Calculated properties

Formula & Case & Theory & Remark & Energy of the segregated solute minus that of the solute on a substitutional site in bulk Mo [eV] \\
\hline
Ga at the bcc Mo Σ19 (116)[1$\bar{1}$0] symmetric tilt boundary & substituting on the most compressed Mo site, one solute atom per 0.61 nm² & r2SCAN meta-GGA & this method missed its lab check & -1.06 \\